Calculated properties

Crystal  System  Functional  Remark  Mean Born effective charge Z*<sub>aa</sub> of Sr [e]  Mean Born charge of strontium in the b direction [e]  Mean Born effective charge Z*<sub>cc</sub> of Sr [e]  Mean Born effective charge Z*<sub>aa</sub> of Zr [e]  Mean Born charge of zirconium in the b direction [e]  Mean Born effective charge Z*<sub>cc</sub> of Zr [e]
4-formula-unit SrTiO<sub>3</sub> perovskite supercell with 1 Zr substituted for Ti  (001) film, 0% epitaxial strain, P1 structure, pseudocubic cell with a ≤ b  PBEsol on r2SCAN+rVV10 geometries  not checked against measurements; for one orientation of the dopants  2.51  2.51  2.59  6.46  6.48  6.54